* Na2ScSbSe2S2 (P2/m): DFT (LDA) (remark: doubtful: it includes the strain energy of another functional's geometry) formation energy -1.3 eV atom⁻¹
* Ga2Sc (Cmcm, No. 63): DFT (r2SCAN) formation energy -0.5 eV atom⁻¹